compound & symmetry & system & expt. & theory & remark & result \\
\hline
2H-aluminum phosphide & - & - & AlP (sphalerite, F-43m): band gap 2.5 eV (298 K) & PBEsol & - & calculated band gap 1.8 eV \\
ordered Hf$_{0.5}$Zr$_{0.25}$Ti$_{0.25}$Si & No. 25 & - & - & PET-MAD-S 1.6 (machine-learned potential) & without LO-TO splitting & top optical phonon 376 cm-1 \\
intermetallic TiMo & No. 65 & -1% (001) biaxial strain & - & PET-OMat-S (machine-learned potential) & - & volume 16 Å³/atom \\
titanium niobium nitride (Ti$_3$NbN$_4$) & No. 123 & - & - & PBE & - & volume 10 Å³/atom \\
zinc hafnium tin oxide (Zn$_2$HfSnO$_6$) & No. 146 & +0.8% (10$\bar{1}$0) biaxial strain & - & HSE06@PBE & - & calculated band gap 4.2 eV \\
aluminum yttrium scandium oxide (AlYSc$_2$O$_6$) & No. 123 & - & - & PBE & - & density of states within about 0.2 eV of the Fermi level 0.825 states/eV per atom \\
hafnium silicate (HfSiO$_4$) & No. 51 & - & HfSiO4 (hafnon (zircon structure), I41/amd): formation enthalpy -2050.6 kJ/mol (298 K, drop solution calorimetry) & SevenNet-l3i5 (machine-learned potential) & - & energy of formation -3.0 eV/atom \\
ordered Si$_{0.5}$Ge$_{2.5}$N$_4$ & No. 82 & -1% (001) biaxial strain & - & HSE06@PBE & - & calculated smallest direct gap 3.608 eV \\
chromium copper nitride (Cr$_3$CuN) & No. 221 & - & - & LDA & - & density of states within about 0.4 eV of the Fermi level 1.195 states/eV per atom \\
gallium aluminum oxide (GaAlO$_3$) & No. 8 & -1% (001) biaxial strain & - & PBEsol & - & longest distance from O to its first shell of neighbours 2.067 Å; strain normal to the (001) plane 0.620 % \\
intermetallic RuCo$_2$PtAl$_4$ & No. 65 & -1.5% (001) biaxial strain & - & SevenNet-0 (machine-learned potential) & - & volume 13 Å³/atom \\
magnesium silver phosphide (MgAgP) & No. 62 & - & - & PBE & - & lowest optical phonon at the zone centre (negative if imaginary) -28.96 cm⁻¹ \\